According to PBEsol, Pb2Si2Ge3C (space group Fmm2) has a density of states within about 0.4 eV of the Fermi level of 0.323 states/eV per atom. According to PBE, TaWTe4 (tantalum tungsten telluride) (space group P-6m2) (remark: doubtful: the average over energy may be far from the value at the Fermi level itself, and can even change the other way) has a density of states within about 0.4 eV of the Fermi level of 0.438 states/eV per atom. According to PBEsol, a neutral vacancy (VCu) in hcp Cu (space group P6_3/mmc) (36-atom cell) has a density of states within about 0.4 eV of the Fermi level of 0.302 states/eV per atom. At the PBE level, a neutral Mo vacancy (site 2 of 3) in ZrMoN2 (space group P-6) (36-atom cell) shows a density of states within about 0.4 eV of the Fermi level of 0.344 states/eV per atom.